PBEsol gives monoclinic CuMnBiSe₃(010) [P2₁/m, monoclinic] (7.8 Å thick) (remark: not the ground state) a CBM depth below vacuum of 4.62 eV.
MS-B86bl gives monoclinic Pb₃SSeTe(100) [C2/m, monoclinic] (19.5 Å thick) a CBM depth below vacuum of 3.75 eV.
HSE06 predicts that the (100) surface of AlTiTaO6 [P42nm] (4.6 Å film) has a CBM depth below vacuum of 4.17 eV.
r2SCAN+rVV10 gives a free-standing 2D crystal of rhombohedral H₃OBr [R3m, rhombohedral] (1L nanosheet) (remark: doubtful) a CBM depth below vacuum of 2.09 eV.
LDA predicts that rhombohedral B₂PSb(112̄0) [R3m, rhombohedral] (6.9 Å thick) has a CBM depth below vacuum of 4.91 eV.
WC gives tetragonal Rb₄OBr₂(100) [I4/mmm, tetragonal] (8.1 Å thick) a CBM depth below vacuum of 1.74 eV.
r2SCAN predicts that monoclinic Mg₆SSe₅(010) [C2/m, monoclinic] (17.2 Å thick) has a CBM depth below vacuum of 3.40 eV.
rVV10 gives a free-standing 2D crystal of rhombohedral CaI₂ (calcium diiodide) [R3̄m, rhombohedral] (1L nanosheet) a CBM depth below vacuum of 3.03 eV.
SCAN+rVV10 gives trigonal CaBi₂O₆(112̄0) [P3̄1m, trigonal] (8.3 Å thick) a CBM depth below vacuum of 6.28 eV.
PBEsol gives monoclinic ordered YSc₀.₅Ga₀.₅N₂(010) [C2/m, monoclinic] (6.5 Å thick) a CBM depth below vacuum of 2.08 eV.
PBEsol gives rhombohedral NaHgF₃(112̄0) [R3c, rhombohedral] (8.8 Å thick) a CBM depth below vacuum of 5.03 eV.
HSEsol gives tetragonal In₂GaAs₂Sb(100) [I4̄m2, tetragonal] (4.3 Å thick) a CBM depth below vacuum of 3.90 eV.
HSE06 gives the (100) surface of Y2Ge3N4O3 [P-421m] (11.7 Å film) a CBM depth below vacuum of 2.73 eV.
LDA gives the (110) surface of KTlCl2 [Fm-3m] (5.3 Å film) a CBM depth below vacuum of 2.15 eV.
LDA predicts that monoclinic Ca₂NbN₃(001) [C2/c, monoclinic] (10.5 Å thick) has a CBM depth below vacuum of 1.70 eV.
HISS predicts that the (101) surface of BeAg2I4 [I-42m] (5.6 Å film) has a CBM depth below vacuum of 2.59 eV.
PBEsol gives a free-standing 2D crystal of PtS₂ (platinum disulphide) a CBM depth below vacuum of 4.55 eV.
LDA gives a free-standing 2D crystal of triclinic HgTeCl [P1̄, triclinic] (2L) a CBM depth below vacuum of 4.71 eV.
r2SCAN+D3(BJ) gives a free-standing 2D crystal of orthorhombic ordered In₀.₅Ga₀.₅Se [Pmm2, orthorhombic] (1L nanosheet) a CBM depth below vacuum of 3.94 eV.
r2SCAN gives the (100) surface of NaAsS2 [C2/c] (13.2 Å film) a CBM depth below vacuum of 3.52 eV.
vdW-DF3-opt1 predicts that monoclinic SrCF(010) [C2/m, monoclinic] (4.1 Å thick) has a CBM depth below vacuum of 1.75 eV.
HSE06 predicts that trigonal SrSbAsO₆(112̄0) [P312, trigonal] (5.1 Å thick) has a CBM depth below vacuum of 2.91 eV.
PBEsol gives trigonal In₄NP₃(112̄0) [P3m1, trigonal] (8.0 Å thick) a CBM depth below vacuum of 4.40 eV.
LDA predicts that trigonal RbLiGeF₆(112̄0) [P312, trigonal] (10.4 Å thick) has a CBM depth below vacuum of 4.31 eV.